r²SCAN+rVV10 predicts that one Mg atom on free-standing graphene with a six-atom hole (one ring) whose 6 rim atoms are replaced by O (where it lands, in a periodic sheet of 66 atoms) has a work function on the side with the atom of 4.01 eV.